Computed values

r2SCAN+D4 run on CN2S2Br2 [P21/m] finished: calculated density = 2.90 g/cm³, formation energy with respect to competing phases = 273 meV per atom
r2SCAN run on Pd3Ge [Cmcm] finished: calculated density = 10.65 g/cm³, formation energy with respect to competing phases = 22 meV per atom, atomization energy per atom = 4.46 eV atom⁻¹, DOS(EF) = 0.36 per eV per atom
r2SCAN run on tetragonal lead tellurite finished: calculated density = 7.37 g/cm³, formation energy with respect to competing phases = -10 meV per atom, atomization energy per atom = 3.94 eV atom⁻¹; vs experiment: PbTeO3 (cubic): density 7.39 g/cm³ (directly measured density)
r2SCAN+rVV10 run on KAlSi2S6 [P1] finished: calculated density = 2.32 g/cm³, formation energy with respect to competing phases = -31 meV per atom, atomization energy per atom = 4.37 eV atom⁻¹
r2SCAN run on Cd4OF6 [P-43m] finished: calculated density = 5.92 g/cm³, formation energy with respect to competing phases = 153 meV per atom, atomization energy per atom = 3.25 eV atom⁻¹
r2SCAN+rVV10 run on Cs2MgRu(CN)6 [Fm-3m] finished: calculated density = 3.06 g/cm³, formation energy with respect to competing phases = -49 meV per atom, atomization energy per atom = 5.77 eV atom⁻¹
r2SCAN run on Th2Co9Ni8 [R-3m] finished: calculated density = 10.04 g/cm³, formation energy with respect to competing phases = 36 meV per atom, atomization energy per atom = 4.98 eV atom⁻¹, DOS(EF) = 0.78 per eV per atom
r2SCAN run on Zr2WMo3 [R-3m] finished: calculated density = 9.87 g/cm³, formation energy with respect to competing phases = 3 meV per atom, atomization energy per atom = 6.17 eV atom⁻¹, DOS(EF) = 0.48 per eV per atom
r2SCAN run on NaMn2N2 [I4/mmm] finished: calculated density = 3.93 g/cm³, atomization energy per atom = 3.77 eV atom⁻¹, DOS(EF) = 0.63 per eV per atom
PBE run on CaPtSn [Pnma] finished: calculated density = 8.56 g/cm³, formation energy with respect to competing phases = -75 meV per atom, atomization energy per atom = 4.45 eV atom⁻¹, DOS(EF) = 0.41 per eV per atom
r2SCAN run on TiBe [Pm-3m] finished: calculated density = 3.76 g/cm³, formation energy with respect to competing phases = 29 meV per atom, DOS(EF) = 0.24 per eV per atom
r2SCAN run on CsNaMn4P4 [I4mm] finished: calculated density = 3.59 g/cm³, formation energy with respect to competing phases = 65 meV per atom, atomization energy per atom = 3.42 eV atom⁻¹, DOS(EF) = 0.70 per eV per atom
r2SCAN+rVV10 run on Ba2PBr [R-3m] finished: calculated density = 4.35 g/cm³, formation energy with respect to competing phases = -63 meV per atom, atomization energy per atom = 4.22 eV atom⁻¹; vs experiment: density 4.33 g/cm³ (anti-α-NaFeO2 type)
r2SCAN+U run on K2CrO3 [Cmc21] finished: calculated density = 2.72 g/cm³
PBE run on Li8AlAs [P63mc] finished: calculated density = 1.55 g/cm³, formation energy with respect to competing phases = 43 meV per atom, atomization energy per atom = 2.22 eV atom⁻¹, DOS(EF) = 0.36 per eV per atom
r2SCAN+rVV10 run on NaTlZr2Se5 [P21/m], no spin finished: calculated density = 5.45 g/cm³, atomization energy per atom = 4.56 eV atom⁻¹